When Cu-site Cr (Cr_Cu) in copper zinc tin sulfide (Cu2ZnSnS4) [No. 121] (1 in every 8 substituted) is calculated with GGA-PBEsol (remark: doubtful: the moment doesn't fit the electron count, so bands are partly filled on this k-mesh), the net spin magnetic moment per cell is 4.628 μ_B and the highest spin magnetic moment among all atomic sites is 3.418 μ_B. When Sb-site Ti (Ti_Sb) (site 3 of 3) in SbTe [No. 164] (1 in every 18 substituted) is calculated with rVV10 (remark: doubtful), the net spin magnetic moment per cell is 0.469 μ_B and the highest spin magnetic moment among all atomic sites is 0.120 μ_B. We ran HSE on Re substituting for Zn in InGaZnO4 [R3m] (1 in 4) (remark: doubtful) and found that its net spin magnetic moment per cell is 0.250 μ_B and its highest spin magnetic moment among all atomic sites is 0.019 μ_B. When S substituting for Se (site 2 of 2) in NaCrSe2 [R3m] (1 in 14) is calculated with GGA-PBEsol, the net spin magnetic moment per cell is 21 μ_B and the highest spin magnetic moment among all atomic sites is 2.942 μ_B. When Pb-site Mn (Mn_Pb) in pyrite-type lead(IV) oxide (1 in every 8 substituted) is calculated with r²SCAN+rVV10, the net spin magnetic moment per cell is 3.002 μ_B and the highest spin magnetic moment among all atomic sites is 2.730 μ_B. We ran r²SCAN on O-site H (H_O) (next to 1 Ge) in Bi2Ge3O9 [No. 176] (1 in every 18 substituted) and found that its net spin magnetic moment per cell is 1 μ_B and its highest spin magnetic moment among all atomic sites is 0.152 μ_B. We ran DD-RSH-CAM on a neutral In monovacancy (V_In) in ordered In0.5Al0.5Sb [No. 115] (simulation box of 32 atoms) (remark: doubtful: the k-mesh, or the interpolation on it, may be too coarse) and found that its net spin magnetic moment per cell is 3 μ_B and its highest spin magnetic moment among all atomic sites is 0.304 μ_B. When a neutral Ta-on-Te antisite (Ta_Te) (next to 3 Cu and 1 Ta) in Cu6TaVTe8 [No. 115] (simulation box of 32 atoms) is calculated with GGA-PBEsol, the net spin magnetic moment per cell is 1 μ_B and the highest spin magnetic moment among all atomic sites is 0.452 μ_B. We ran vdW-DF-cx on Pt-site Al (Al_Pt) (7-fold site) in Nb4Pt5Sn5 [No. 1] (1 in every 10 substituted) and found that its net spin magnetic moment per cell is 0.992 μ_B and its highest spin magnetic moment among all atomic sites is 0.355 μ_B. We ran WC on Te-site I (I_Te) in Al2Se2Te [No. 109] (1 in every 8 substituted) and found that its net spin magnetic moment per cell is 1 μ_B and its highest spin magnetic moment among all atomic sites is 0.104 μ_B. When a neutral Zr monovacancy (V_Zr) in Hf2Zr2SnSe10 [No. 164] (simulation box of 45 atoms) is calculated with DFT-LDA (remark: doubtful: the moment doesn't fit the electron count, so bands are partly filled on this k-mesh), the net spin magnetic moment per cell is 1.016 μ_B and the highest spin magnetic moment among all atomic sites is 0.162 μ_B. When Te-site Br (Br_Te) (next to 3 Bi) in a sheet of BiSbSeTe2 (12.5% Br-doped) is calculated with r²SCAN (remark: doubtful: the moment doesn't fit the electron count, so bands are partly filled on this k-mesh), the net spin magnetic moment per cell is 0.556 μ_B and the highest spin magnetic moment among all atomic sites is 0.041 μ_B.